First-principles data

r2SCAN+rVV10 on rev-vdW-DF2 geometries gives an ordered monolayer of the amine C4H11N (R-NH2 → RNH2*, R = butyl) on bare CoSi2(111), ending in a Si-Co-Si trilayer (3.28 molecules per nm², 2 per cell) (remark: this kind of calculation missed its lab check; such changes were mostly too negative; not every molecule is bonded to the surface) a work function change upon coating of -2.24 eV.
rev-vdW-DF2//r2SCAN+rVV10 gives the reaction H2S(g) → S(surface) + H2(g) on initially unpassivated aluminum (100) surface with sulfur adsorbed to an areal density of 12.6 atoms/nm² (1.27 nm² cell) (remark: r2SCAN+rVV10 missed its lab check; a rebuilt layer, which a real surface needn't reach) a mean differential reaction energy over the range from zero to this coverage of -1.81 eV.
transition-state theory with Eckart tunneling on r2SCAN-D4//ωB97X-D3(BJ) gives the gas-phase proton-transfer reaction SiHCl(OCH3)2 + CH3OH → SiH(OCH3)3 + HCl (remark: the same calculation in ωB97M-V missed its lab check on rates) a log10 rate constant (cm3 molecule-1 s-1, 100 °C, high-P limit) of -21.8, a log10 rate constant (cm3 molecule-1 s-1, 200 °C, high-P limit) of -20.4, a log10 rate constant (cm3 molecule-1 s-1, 300 °C, high-P limit) of -19.4 and a log10 rate constant (cm3 molecule-1 s-1, 400 °C, high-P limit) of -18.7.
hybrid DFT (HSE06) predicts that a Ca_Y center in cubic yttria [Ia-3, No. 206] (on the Y site with 6 O neighbours at a mean 2.28 Å, net spin 2 μB at charge +1 and 1 μB at charge 0) (remark: the same atoms are lower as another defect; the host itself traps this carrier about as well) has a (+1/0) charge transition level above the VBM of 0.38 eV and a (+1/0) charge transition level below the CBM of 5.28 eV.
DFT (r2SCAN) predicts that a Ga atom (bonded to 4 O; 3.86 Å from the defect) at an O vacancy (charge +2; the missing O was bonded to 2 In, 1 Ga and 1 Zn; nearest metals Zn at 2.2 Å, Ga at 2.3 Å, In at 2.5 Å, In at 2.5 Å and Ga at 3.2 Å) in a-InGaZnO (In:Ga:Zn = 4:1:1) (remark: such values missed their lab check; a learned potential made the glass; includes a lasting rearrangement of the glass) has a ⁷¹Ga QCC (C_Q) of 10.5 MHz and an EFG asymmetry parameter η of 0.81.
LAK + Landauer transport predicts that W on the Ti sublattice at the (131) twin in C54 TiSi2 (1.37 solute atoms per nm², with a the shortest axis and c the longest) (remark: the same calculation in r2SCAN missed its lab check on pure metals' clean boundaries; the solute hardly binds there; the solute's site lies off the boundary plane; may not be converged) has a solute-induced increase in specific grain boundary resistance of 0.26 fΩ m², an area-normalized resistance of 2.17 fΩ m², a mean electron reflection probability of 57.7 % and a Landauer conductance divided by cross-sectional area of 0.2658 ×10¹⁵ S/m².
DFT (r2SCAN) predicts that an In atom (bonded to 6 O; 3.35 Å from the defect) at an O vacancy (charge 0; the missing O was bonded to 3 In; nearest metals In at 1.7 Å, In at 2.0 Å, In at 2.2 Å, In at 3.2 Å and In at 3.3 Å) in amorphous InGaO_x (In/Ga = 2/1) (remark: not checked against measurements; a learned potential made the glass; with the core hole its sign may differ) has an initial-state ΔBE(In 1s) vs. the In mean in the defect-free film of 0.39 eV and an initial-state chemical shift of the In 1s XPS binding energy from the same atom's defect-free value of 0.14 eV.
PBEsol on r2SCAN+rVV10 geometries predicts that a shorted capacitor of monoclinic (P21/c) ZrO2 (001) between RuAl(110) electrodes (8 cation planes thick, clamped to the polar phase's lattice, twofold axis a along the polar phase's long axis, CsCl-type RuAl strained to fit the film, abrupt single-domain model) (remark: not checked against measurements) has an E − E_polar for the same capacitor stack of -45 meV per formula unit and a ΔE_interfaces+field relative to the polar capacitor of 0.01 J m⁻².
DFT (PBEsol) gives the Sn impurity on the (111) surface of cobalt (Co) [Fm-3m, No. 225] (unreconstructed, with the B step (close-packed, with a triangular microfacet), on the vicinal (332) surface with terraces 11.3 Å wide, one Sn per 7.3 Å of step, relative to Sn in place of a top-layer Co atom in the terrace's middle) (remark: not checked against measurements) a site energy E_site of an impurity substituting for a host Co atom in the step-edge row of -0.39 eV, an E_site (solute replacing top-layer Co at the step foot) of 1.45 eV, a site energy as a step-attached adatom (extra Co atom referenced to the bulk) of -0.04 eV and an E_site (solute adatom on the terrace, μ_Co = E_bulk per atom) of 0.60 eV.
DFT (r2SCAN) predicts that an In atom (bonded to 5 O; to 4 O without the defect; 2.99 Å from the defect) at an O vacancy (charge +2; the missing O was bonded to 3 In; nearest metals In at 2.3 Å, In at 2.5 Å, In at 3.0 Å, In at 3.6 Å and In at 3.7 Å) in amorphous In-Zn oxide (In:Zn = 5:1) (remark: such values missed their lab check, which had only other elements; a learned potential made the glass; includes a lasting rearrangement of the glass) has a C_Q(¹¹⁵In) of -286 MHz and an EFG asymmetry parameter η of 0.45.
harmonic transition-state theory on RPBE//rev-vdW-DF2 predicts that CH3CH2CH2* → CH3CH2CH* + H* on θ-CuAl2(101) (Al/Cu-terminated) has a log10 of the forward rate constant in s⁻¹ at 200 °C of -0.9, a log10 of the forward rate constant in s⁻¹ at 300 °C of 1.5, a log10 of the forward rate constant in s⁻¹ at 400 °C of 3.2 and a log10(k_rev/s⁻¹) at 300 °C, per site at unit coverages of 6.9.
rev-vdW-DF2 with HSE06 band edges predicts that a Pb_In center in wurtzite indium nitride (with the pure elements as reservoirs) (remark: an unsure finite-size correction; not checked against measurements) has a defect formation enthalpy with the Fermi energy at midgap of 0.61 eV and an equilibrium charge state for a mid-gap Fermi level of 1 e.
DFT (r2SCAN) gives ZB ZnO containing 4.17% lithium and 4.17% scandium (cation basis) (stress-free, one quasi-random Zn44Li2Sc2O48 cell) (remark: not checked against measurements) a ΔE relative to wurtzite of 28.4 meV per formula unit.
hybrid DFT (HSE06) gives C_N-V_B in h-boron nitride [P6_3/mmc, No. 194] (at the measured lattice, charge -1, spin 1/2, about C1 symmetry, nucleus: B with 2 N at 1.40 to 1.45 Å and 1 C at 1.56 Å, 1.56 Å from the atom with the most spin) (remark: a lower, rearranged state exists; in a test radical the isotropic part was over 25% off the all-electron value) a ¹¹B isotropic HFCC of -17.5 MHz and an axial part b of the boron-11 hyperfine tensor (where A∥ = a + 2b) of 3.37 MHz.
RPBE ΔSCF on r2SCAN+rVV10 geometries predicts that a C atom (in C10H9Ru; bonded to H, 2 C and Ru; one of 9 alike) of the adsorbed product of the step RuCp2 → C10H9Ru* + H* (RuCp2 dissociates at a C-H bond of a ring) on Pt(111), with a quarter layer of O in fcc hollows (2×2) (coverage 0.94 per nm²) (remark: not checked against measurements; the program warned about the relaxation's electronic state; the product may have lower forms) has a work-function-corrected C 1s BE shift (adsorbate-free surface Φ added) relative to C bonded to H, 2 C and Ru in gas-phase Ru(C5H5)2 of 0.44 eV.
TASK on r2SCAN geometries predicts that vanadium-doped silicon (Fd-3m) with a substitutional dopant concentration of 3.9×10²⁰ cm⁻³ (0.781 at.%) (periodic array of neutral dopants, at the undoped r2SCAN lattice, no spin-orbit coupling) (remark: not checked against measurements) has a computed energy gap of the pure host crystal of 1.024 eV.
r2SCAN with HSE06 band edges gives a Be_Y center in YAl3N4 [Cm, No. 8] (an ordered alloy, in the growth that favours it most, with chemical potentials relative to the elements of -1.33 eV for Be and -2.89 eV for Y) (remark: the host itself is unstable; the chemical potentials are unsure; not checked against measurements) a formation energy E_f of the defect with charge +1 for a Fermi level at the top of the valence band of -1.86 eV, a formation energy E_f of the defect with charge 0 for a Fermi level at the top of the valence band of -0.37 eV, a formation energy E_f of the defect with charge -1 for a Fermi level at the top of the valence band of 1.21 eV and a defect formation enthalpy with the Fermi energy at midgap of -0.65 eV.
DFT (r2SCAN) predicts that amorphous ZrSiO4 with one added Co atom (charge 0, mean over cells' lowest sites) (remark: a learned potential made the glass; charge or spin leaves the guest in some cells) has a Bader partial charge of cobalt of 0.54 e and a total spin moment of the cell of 1 Bohr magnetons.
DD-r2SCAN predicts that a Na_Ga center in zincblende gallium arsenide [F-43m, No. 216] (net spin 0 μB at charge 0 and 1 μB at charge -1) (remark: the spin is unsure; may be a broken-symmetry spin state; such values missed their lab check) has an energy of the effective phonon mode at charge 0, 1D configuration coordinate for the 0/-1 transition of 8 meV, a Franck–Condon shift dFC in charge state -1, from the geometry of charge state 0 of 0.17 eV, a Huang–Rhys S of the final charge state -1 after a vertical transition at the geometry of charge state 0 of 16, an energy of the effective phonon mode at charge -1, 1D configuration coordinate for the 0/-1 transition of 10 meV and a spectral width of the emission at T = 0 K (e⁻ capture, initial q = 0) of 0.07 eV.
LAK on r2SCAN geometries gives an O atom (bonded to 2 In, 1 Ga and 1 Zn; 3.25 Å from the defect) at interstitial H (charge -1; as a hydroxyl; nearest metals Zn at 2.4 Å, Zn at 2.5 Å, In at 2.7 Å, In at 2.9 Å and In at 3.0 Å) in a-InGaZnO (In:Ga:Zn = 2:1:2) (remark: such values missed their lab check; a learned potential made the glass; it may ionize in a larger cell; metals trap two of the electrons, and in HSE06 such forms are almost never as stable as charge +1; includes a lasting rearrangement of the glass; the sign means little, as η is near 1) a C_Q (e²qQ/h) of ¹⁷O of 1.78 MHz.
ωB97M-V/SMD//B3LYP-D4 predicts that the second transition state in the aqueous cleavage of the Si-N bond of Si(NHSiH3)2(NH2)-NHSiH3 (a cluster model of silicon nitride) by two HF (3 further explicit waters, etchant at 1 mol/L, its parts already together, associative path; at this point: 2 H transfers) has a Wiberg bond index (WBI) for the Si-N bond to the departing group of 0.63, a central Si atomic charge (IAO) of 1.75 e and an IAO charge q(N) of the leaving atom of -1.10 e.
DD-PBE0 on HSE06 geometries predicts that Y_Al-V_Al in wurtzite aluminum nitride [P6_3mc, No. 186] (charge -2, spin 1/2, about Cs symmetry, nucleus: Y with 4 N at 2.17 to 2.26 Å, part of the defect, 4.51 Å from the atom with the most spin) has a Voronoi spin population of the atom of 0.002 electrons.
HISS predicts that a Ni_Sn center in cassiterite (tin dioxide) (net spin 0 μB at charge 0 and 1 μB at charge -1, in a metastable form at charge -1) (remark: a lower electronic state was found; such values missed their lab check) has a vertical emission energy for radiative electron capture at charge state 0 of 1.48 eV, a vertical optical ionization energy, electron to the conduction band, initial charge state -1 of 3.51 eV, a vertical photoluminescence energy for hole capture at charge -1 of 0.54 eV and an E_opt (vertical), hole photoionization to the valence band from charge 0 of 2.57 eV.
HISS gives Mg_Hf-Ti_Hf in baddeleyite-type hafnia (net spin 1 μB at charge -1 and 0 μB at charge -2) (remark: one charge is never the lowest (negative U); this method missed its lab check) a (-1/-2) charge transition level above the VBM of 1.61 eV and a (-1/-2) charge transition level below the CBM of 4.96 eV.